Calculated properties

ZrTi3Mn2 (P4/mmm), Fe substituting for Mn, 1 in 8 by r2SCAN+rVV10 -> near-Fermi-level density of states (DOS, window half-width ≈ 0.4 eV) 0.972 states/eV per atom
Hf3Rh2CuGaAl2 (Cm), neutral Rh vacancy, 27-atom cell by DFT-r2SCAN -> avg. 1NN radial relaxation around the defect (+ outward, − inward) -0.029 Å, largest atomic shift in the host crystal 0.084 Å
SbSeCl (R-3m, no. 166), sheet, 1 layer by r2SCAN+D4 (remark: doubtful) -> electron affinity χ 5.25 eV
Y3CBi(10-10) surface (P63/mmc, no. 194), 11.7 Å film by DFT-HSE06 (remark: doubtful: it includes the strain energy of another functional's geometry) -> surface energy 0.50 J/m²